Computed values

According to PET-OMat-S (machine-learned potential), YB6 (space group Pm-3m) has a cell volume per atom of 9.8 Å^3/atom.

According to GFN1-xTB (tight binding), NbS$_8$W$_3$ (space group Pmm2, no. 25) (-2.4% uniaxial strain along [001]) has a cell volume per atom of 16.6 Å^3/atom.